At the DFT-PBEsol level, a neutral W vacancy (site 1 of 2) in NbW2MoSe8 (space group Pmm2) (24-atom cell, from the pure elements) (remark: doubtful: it includes the strain energy of another functional's geometry) shows a formation energy of 4.76 eV. According to DFT (r2SCAN), a neutral nitrogen monovacancy (VN) (next to 2 Ti and 4 Zr) in zirconium titanium nitride ZrTi2N3 (space group I4/mmm) (pure-element reservoirs, 30-atom supercell) has a formation energy of 3.32 eV. At the DFT (r2SCAN) level, neutral copper at an interstitial site (Cu_i) in sodium yttrium sulfide (space group R-3m) (pure-element reservoirs, 28-atom supercell) shows a formation energy of 2.26 eV. According to PW91, a neutral Cu vacancy in CuO (space group P42/mmc) (32-atom cell, Cu-rich) (remark: doubtful: it includes the strain energy of another functional's geometry) has a formation energy of 1.69 eV.